Simulation summary

Q: What does LDA give for a (11-20)-oriented ordered Cd0.5Zn0.5Se surface (P3m1) (4.1 Å film)?
A: The ionization potential is 6.16 eV.

Task: estimate the PBE0@PBE result for the (001) surface of zabuyelite (Li2CO3) (C2/c) (11.2 Å film).
Answer: ionization potential 7.97 eV

Q: What does PBEsol+U give for the (11-20) surface of Tl2TiF6 (P-3m1) (8.8 Å film)?
A: The ionization potential is 7.53 eV.

Q: What does PBE+D3(BJ) give for the (101) surface of Na4SSe (P4/mmm) (7.7 Å film)?
A: The ionization potential is 3.99 eV.

Task: estimate the PBEsol result for a (0 1 0)-oriented Al2GeSiO7 surface (Cm) (11.8 Å film).
Answer: ionization potential 7.14 eV

Task: estimate the LAK result for a (11-20)-oriented ordered CdSe0.5Te0.5 surface (P3m1) (11.3 Å film).
Answer: ionization potential 5.72 eV

Task: estimate the LDA result for a (0 1 0)-oriented Al2In2N3As surface (Cm) (8.8 Å film).
Answer: ionization potential 5.19 eV

Q: What does PBEsol give for the (010) surface of GaAlS3 (Cm) (3.6 Å film)?
A: The ionization potential is 5.58 eV.

Q: What does r2SCAN give for a sheet of alpha-PtO2 (P-3m1) (1 layer)?
A: The ionization potential is 7.33 eV.

Q: What does HSE06@PBE give for a (11-20)-oriented wurtzite indium(III) phosphide surface (8.4 Å film)?
A: The ionization potential is 5.77 eV.
In the lab, InP (phase not stated) shows an ionisation energy of 5.69 eV (photothreshold).

Q: What does PBEsol give for a (0 1 0)-oriented ordered Ge0.5Si0.5O2 surface (Cmmm) (6.2 Å film)?
A: The ionization potential is 8.03 eV.

Task: estimate the r2SCAN+D3(BJ) result for an ultrathin sheet of GaIn5Se6 (Cm) (2 layers) (remark: doubtful).
Answer: ionization potential 5.79 eV

Task: estimate the r2SCAN+rVV10 result for an ultrathin sheet of ZrSe3 (zirconium triselenide) (P21/m) (1 layer).
Answer: ionization potential 5.53 eV

Q: What does optB86b-vdW give for a (0001)-oriented surface of Al2S3 (aluminium sulphide) (R-3c) (8.2 Å film)?
A: The ionization potential is 7.16 eV.

Task: estimate the LDA result for a sheet of WSSe (P-3m1) (2 layers).
Answer: ionization potential 4.52 eV

Task: estimate the LDA result for a (11-20)-oriented SnCdTe2 surface (R-3m) (4.4 Å film).
Answer: ionization potential 5.17 eV